First-principles data

| Formula | Case | Theory | C 2p character of the excess-electron orbital in the fragmented anion [%] | O 2p character of the excess-electron orbital in the fragmented anion [%] | W 5d character of the excess-electron orbital in the fragmented anion [%] | P 3p character of the excess-electron orbital in the fragmented anion [%] | Fraction of the fragmented anion's excess-electron orbital lying outside the occupied free-atom shells [%] | ⟨r²⟩^(1/2) of the extra electron's orbital in the dissociated anion [Å] |
|---|---|---|---|---|---|---|---|---|
| gaseous W(CO)5(PH3) | name: pentacarbonyl(phosphine)tungsten | ωB97M-V//ωB97X-D3(BJ) | 44 | 19 | 18 | 6 | 7 | 2.4 |